Calculated properties

formula	space group	system	functional	remark	result	experiment
V2FeMnO7	#5	-	DFT (PBE)	-	unit-cell edge length a 6.395 Å; unit-cell edge length b 8.690 Å; length of lattice vector c 5.040 Å	-
ReSnS3Se	#156	Al substitutional on Sn (AlSn), sublattice concentration 1/4	PBE+D3(BJ)	-	substitution energy -1.80 eV	-
magnesium tin nitride	#187	-	DFT (PBE)	-	unit-cell edge length a 3.736 Å; length of lattice vector c 4.400 Å	-
Nb3TaAs2P2	#25	-	DFT (PBEsol)	-	ΔEf -0.89 eV per atom	-
silver(I) iodide	#225	(110) face, 6.3 Å thin film	DFT (PBEsol)	-	conduction band minimum below the vacuum level 4.81 eV	-
rock-salt AgCl	Fm-3m	(001) surface, 5.4 Å film	DFT (PBEsol)	-	computed minimum direct energy gap 2.148 eV	bulk AgCl (Fm-3m): smallest direct gap = 5.15 eV
Ge5SiN8	#6	neutral Ge-site vacancy (VGe) (site 5 of 5), calculated in a cell of 28 atoms	DFT (PBEsol)	-	total magnetic moment per cell 4 Bohr magnetons	-
ZrHfS4	-	freestanding sheet	DFT (PBE)	-	conduction band minimum below the vacuum level 5.25 eV	-
ZrHf3Se8	#12	freestanding sheet, 1L nanosheet	DFT (LDA)	-	ionization potential 5.78 eV	-
zinc silicon nitride	#166	-	HSE06@PBE	-	computed band gap 3.43 eV	-
gallium antimonide	-	neutral Sb-site vacancy (VSb), 32-atom cell, Sb-rich growth conditions	r2SCAN+rVV10	doubtful: it includes the strain energy of another functional's geometry	defect formation energy 3.61 eV	-
boron nitride	#187	freestanding sheet, N = 4 layers	HSE06@PBE	doubtful	conduction band minimum below the vacuum level 0.99 eV	BN (cubic, F-43m): electron affinity = -0.3 eV
Mg7CaO2F12	#6	-	BLYP	doubtful: it includes the strain energy of another functional's geometry	formation energy referenced to the P42/nmc phases of Mg4OF6 and Ca4OF6 6.799 meV per atom	-
TiHf2S6	#12	-	r2SCAN+D3(BJ)	-	computed band gap 0.73 eV	-
NaCl	-	(001) film, about 14 Å thick, with Li for the outermost Na	DFT (r2SCAN)	-	conduction band minimum below the vacuum level 1.69 eV	-
MnTi2Ca2O8	#12	neutral H in an interstitial position (H_i), calculated in a cell of 26 atoms	hybrid DFT (HSE06)	doubtful	computed largest spacing between adjacent energy levels near the Fermi level 1.669 eV	-